formula; system; theory; remark; nuclear quadrupole coupling constant C_Q of ⁶⁷Zn [MHz]
amorphous gallium zinc oxide with an atomic Ga:Zn ratio of 1:2; "Zn atom (bonded to 4 O; to 3 O without the defect; 3.69 Å from the defect) at an O vacancy (charge +2; the missing O was bonded to 3 Zn; nearest metals Zn at 2.1 Å, Zn at 2.7 Å, Zn at 2.7 Å, Ga at 3.2 Å and Zn at 3.3 Å)"; LAK on r²SCAN geometries; "such values missed their lab check; a learned potential made the glass; includes a lasting rearrangement of the glass"; 27.6